First-principles data

Cd₃Mg₃Se₄Te₂ (P3m1, trigonal), Sb(Te) (next to 4 Cd), site fraction 1/8 by r²SCAN+D3(BJ) → substitutional energy 1.6 eV
Ni₇Mn (Fm-3m, cubic), Ti(Mn), site fraction 1/4 by PBEsol → substitutional energy -1.3 eV